- bare Mo(110) versus hydroxylated monoclinic HfO2(-111), with 2.3 terminal OH and 2.3 bridging OH per nm², initial uptake of Mo(CO)6 with no inhibitor, precursor gas at 10 Pa: transition-state theory on r2SCAN+rVV10 (no better than guessing on published processes) (remark: this method missed its lab check on sticking probabilities; first steps on ideal surfaces, not a film's selectivity; the limits are for a further step that takes 1 s or no time; this approach missed its lab check on selectivity; uptake on Mo(110) may be too high) lower limit of log10 of the uptake rate on Mo(110) over that on crystalline HfO2 (150 °C) 2.4, lower limit of log10 of the uptake rate on Mo(110) over that on crystalline HfO2 (250 °C) 3.1, lower limit of log10 of the uptake rate on Mo(110) over that on crystalline HfO2 (350 °C) 3.5, upper limit of log10 of the uptake rate on Mo(110) over that on crystalline HfO2 (150 °C) 6.3, upper limit of log10 of the uptake rate on Mo(110) over that on crystalline HfO2 (250 °C) 8.5, upper limit of log10 of the uptake rate on Mo(110) over that on crystalline HfO2 (350 °C) 7.8